Calculated properties

Within harmonic transition-state theory on optB88-vdW//rev-vdW-DF2, the reaction H2* → 2 H* on Si-terminated MnP-type RhSi(011) (axes b < a < c) (remark: the same calculation in rev-vdW-DF2 missed its lab check on barriers; DFT didn't follow the whole path) is found to have a log10 of the forward rate constant in s⁻¹ (200 °C) of 7.4, a log10 of the forward rate constant in s⁻¹ (300 °C) of 7.9, a log10 of the forward rate constant in s⁻¹ (400 °C) of 8.1, a log10 of the backward rate constant in s⁻¹ (300 °C, per site at unit coverages) of 6.4 and a log10 of the reaction probability per collision from the gas (300 °C) of -3.7.
the aqueous Si–Ge oxidation reaction between H2O2 and the SiH(OH)2–GeH3 molecular cluster model of SiGe (3 extra explicit H2O, [etchant] = 1 M, multistep oxidation pathway) was studied in ωB97M-V/SMD//B3LYP-D4 (remark: this method missed its lab check; the change with temperature is unreliable; ωB97M-V's barriers for Ge and SiGe are far above those from measured etch rates), where its Gibbs energy barrier at 80 °C (largest rise from the reactants or any minimum reached first) equals 106.2 kJ/mol and its log10 of the Eyring rate per bond in s⁻¹ (80 °C, 1 mol/L of etchant) equals -2.8.
The reaction O-H* + RuO4 → O-RuO3(OH)* at a full inhibitor layer of 1,3-dimethylimidazol-2-ylidene (bound by IMe + H* → C5H9N2*; 0.7 per nm²) on non-crystalline SiO2 with 4.1 surface OH groups per square nanometer (lateral cell area 1.45 nm², under 10 Pa of gas) was studied in transition-state theory on rev-vdW-DF2//r²SCAN+rVV10 (remark: not checked against measurements; one patch of a glass that a learned potential made; the product can fall back, so it assumes a further step that takes 1 s; the slab has a lower form; with estimated vibrations), where its log10 of the net rate per site in s⁻¹, ignoring competing reactions (150 °C) equals -20.0, its log10 of the net rate per site in s⁻¹, ignoring competing reactions (250 °C) equals -18.5 and its log10 of the net rate per site in s⁻¹, ignoring competing reactions (350 °C) equals -17.5.
H loss from cyclo[CCH2CH2CHCHCH2CH2CH]* to the surface, giving cyclo[CCH2CH2CCHCH2CH2CH]* + H*, on Ir(211) was studied in harmonic transition-state theory on r²SCAN+rVV10//rev-vdW-DF2 (remark: the same calculation in rev-vdW-DF2 missed its lab check on barriers), where its log10 of the forward rate constant in s⁻¹ (200 °C) equals 10.2, its log10 of the forward rate constant in s⁻¹ (300 °C) equals 10.7, its log10 of the forward rate constant in s⁻¹ (400 °C) equals 11.0 and its log10 of the backward rate constant in s⁻¹ (300 °C, per site at unit coverages) equals 6.9.